Rb2ScInO4 (P-3m1) by r2SCAN -> net magnetic moment μ 0.00 μB per atom
orthorhombic perovskite NGO by GW (G0W0 from r2SCAN) (remark: 4f levels left out) -> calculated E$_{g}$ 6.10 eV [measured: band gap = 3.8 eV (single crystal)]
cubic CdCu$_{4}$In (F-43m) by r2SCAN -> heat of formation -0.02 eV per atom
monoclinic F$_{2}$OTa (C2/m) by HSE06+D3 -> average volume per atom 13.0 Å³ per atom
rhombohedral BiCa$_{2}$I (R-3m), interstitial H atom (H$_\text{i}$) by r2SCAN, against HSE06's band edges -> position of the defect's donor level below E$_{CBM}$ 1.14 eV, E$_{A}$ − E$_{V}$ 0.54 eV, min(E$_{T}$ − E$_{V}$, E$_{C}$ − E$_{T}$) for the deepest defect level 0.54 eV
cubic BHf$_{3}$Pb (Pm-3m) by r2SCAN+rVV10 -> heat of formation -0.33 eV per atom
Si: silicon with 1 C, 2 O and 2 H added, structure f8aeed by r2SCAN -> E − E$_{initial}$ -8.85 eV
scheelite-type O$_{8}$PbThV$_{2}$ (I-4), N substituting for O (N$_\text{O}$) by r2SCAN, against HSE06's band edges -> position of the defect's donor level below E$_{CBM}$ 2.35 eV, E$_{A}$ − E$_{V}$ 1.17 eV, min(E$_{T}$ − E$_{V}$, E$_{C}$ − E$_{T}$) for the deepest defect level 1.17 eV
ZnTe doped to 10^18.3 atoms/cm³ with arsenic and to 10^17 atoms/cm³ with chlorine (grown at 625 °C, anion share 0.8) by VASP (PBEsol with hybrid band edges) (remark: in holes, at the solubility limit) -> log10 doping limit (cm⁻³) 17.32
trigonal CuP$_{2}$ScZn (P3m1) by HSE06 -> calculated E$_{g}$ 0.36 eV
H–Si(NH)–O–Si–Cl dimer under a strain of +0.5% by PBE -> strain and crowding energy E$_{strain}$+crowding 0.94 eV per dimer, E$_{ion}$ 5.12 eV
Ba2Rh (Fm-3m) by r2SCAN+rVV10 -> heat of formation -0.17 eV per atom